First-principles data

formula & symmetry & functional & result \\
\hline
Sr$_7$Ca$_2$ & P$\bar{3}$1m & DFT-r2SCAN & field gradient Vzz (Ca) -0.07 ×10²¹ V/m²; field gradient's asymmetry (Ca) 0.00; quadrupole coupling size (Ca) 0.065 MHz; highest NQR line (Ca) 0.014 MHz \\
ZrTiIr & Pnma & DFT-r2SCAN & field gradient Vzz (Ir) 21.2 ×10²¹ V/m²; field gradient's asymmetry (Ir) 0.09; quadrupole coupling size (Ir) 419 MHz; highest NQR line (Ir) 210 MHz \\
Y4GaSb & C2/c & DFT-r2SCAN & field gradient Vzz (Ga) 7.94 ×10²¹ V/m²; field gradient's asymmetry (Ga) 0.22; quadrupole coupling size (Ga) 32.8 MHz; highest NQR line (Ga) 16.5 MHz; field gradient Vzz (Sb) 9.21 ×10²¹ V/m²; field gradient's asymmetry (Sb) 0.56 \\
Ba$_2$PtGaAl$_2$ & P4mm & DFT-r2SCAN & field gradient Vzz (Pt) 10.5 ×10²¹ V/m²; field gradient's asymmetry (Pt) 0.00 \\
Sr$_5$Ag$_2$Au & I4/mcm & DFT-r2SCAN & field gradient Vzz (Au) -14.3 ×10²¹ V/m²; field gradient's asymmetry (Au) 0.00; quadrupole coupling size (Au) 189 MHz; highest NQR line (Au) 94.5 MHz \\
Pt$_2$HfSi & Cmcm & DFT-r2SCAN & field gradient Vzz (Pt) -6.61 ×10²¹ V/m²; field gradient's asymmetry (Pt) 0.97; field gradient Vzz (Hf) -4.27 ×10²¹ V/m²; field gradient's asymmetry (Hf) 0.02; quadrupole coupling size (Hf) 348 MHz; highest NQR line (Hf) 74.6 MHz \\
La2PtAu3Ge4 & P-4m2 & DFT-r2SCAN & field gradient Vzz (Pt) -10.1 ×10²¹ V/m²; field gradient's asymmetry (Pt) 0.00 \\
OsOF$_3$ & Cmcm & r²SCAN+rVV10 & field gradient Vzz (Os) -22.7 ×10²¹ V/m²; field gradient's asymmetry (Os) 0.21; quadrupole coupling size (Os) 472 MHz; highest NQR line (Os) 238 MHz \\
LaAu$_3$F$_{12}$ & R$\bar{3}$c & DFT-r2SCAN & field gradient Vzz (La) -2.83 ×10²¹ V/m²; quadrupole coupling size (La) 14.1 MHz; highest NQR line (La) 3.02 MHz; field gradient Vzz (Au) -19.4 ×10²¹ V/m²; field gradient's asymmetry (Au) 0.14 \\
Ti$_3$IrS$_6$ & R$\bar{3}$ & DFT-r2SCAN & field gradient Vzz (Ir) 1.56 ×10²¹ V/m²; field gradient's asymmetry (Ir) 0.00; quadrupole coupling size (Ir) 30.8 MHz; highest NQR line (Ir) 15.4 MHz \\
Ca8ZnIn2 & C2/m & DFT-r2SCAN & field gradient Vzz (Zn) 0.73 ×10²¹ V/m²; field gradient's asymmetry (Zn) 0.92; quadrupole coupling size (Zn) 2.14 MHz; highest NQR line (Zn) 0.573 MHz; field gradient's asymmetry (In) 0.51 \\
YPd$_2$Pt$_3$ & P6/mmm & DFT-r2SCAN & field gradient Vzz (Pt) -16.5 ×10²¹ V/m²; field gradient's asymmetry (Pt) 0.94 \\
BaPtCuSb$_2$ & P4/nmm & DFT-r2SCAN & field gradient Vzz (Pt) -10.1 ×10²¹ V/m²; field gradient's asymmetry (Pt) 0.00 \\
Cs$_3$BaHg$_2$Cl$_9$ & P$\bar{3}$m1 & r²SCAN+rVV10 & field gradient Vzz (Hg) 0.65 ×10²¹ V/m²; field gradient's asymmetry (Hg) 0.00 \\
TiFeCo2Ir2Ga2 & P-4m2 & DFT-r2SCAN & field gradient Vzz (Ir) -4.15 ×10²¹ V/m²; field gradient's asymmetry (Ir) 0.90; quadrupole coupling size (Ir) 81.9 MHz; highest NQR line (Ir) 46.1 MHz \\
Hf$_2$Pt$_9$In & P4/mmm & DFT-r2SCAN & field gradient Vzz (Hf) -0.82 ×10²¹ V/m²; quadrupole coupling size (Hf) 67.2 MHz; highest NQR line (Hf) 14.4 MHz \\